Simulation summary

Within r2SCAN+rVV10, a surface Ru atom (bonded to 9 Ru, and to 2 C of the adsorbate; 1.1 Å below the adsorbate-free surface's top heavy atom; one of 2 alike) beside the adsorbed product of the step RuCp2 → Ru(C5H5)* + C5H5* on Ru(0001)-p(2×2)-O (θ = 1/4, hcp sites) (adsorbed at a surface density of 0.99 × 10¹⁴ per cm²) (remark: the product may have lower forms) is found to have a smallest bonded Ru–Ru distance of 2.60 angstrom, a longest Ru-Ru bond distance of 2.77 angstrom, a shortest Ru(surface)–C(adsorbate) bond length of 2.26 angstrom and a Ru-C bond length to adsorbate (max) of 2.40 angstrom.